Computed values

[a mean-field microkinetic model on optB88-vdW//rev-vdW-DF2 (worse than guessing on published processes)] thermal (plasma-free) ALD of Rh on Rh(111), RhF6 + CH3CH2OH chemistry, doses: 10 Pa for 2 s then 100 Pa for 10 s, with 5 s purges (remark: this model missed its lab check; saturation is unsure, as dense layers rebuild the surface; no growth of Rh, with solid RhF3 favoured; that may be false, as this functional puts deposition too far uphill): net Rh growth per cycle (100 °C) = 0.00 atoms/nm², net Rh growth per cycle (200 °C) = 0.00 atoms/nm², net Rh growth per cycle (300 °C) = 0.00 atoms/nm²
[a mean-field microkinetic model on rev-vdW-DF2 (worse than guessing on published processes)] thermal atomic layer deposition of RhSi from Rh(CH2CHCH2)(CO)2 and then SiH4 on the silicon-terminated RhSi(011) surface (MnP structure, b < a < c), doses: 10 Pa for 2 s then 100 Pa for 10 s, with 5 s purges (remark: this model missed its lab check; growth from the precursor alone may be false; the model has no sink for the precursor's carbon, so any that stays limits growth; unlimited, CVD-like growth from an endless supply of gas, with solid C favoured): net Rh growth per cycle (400 °C) = 42 atoms/nm², net Si growth per cycle (400 °C) = 56 atoms/nm²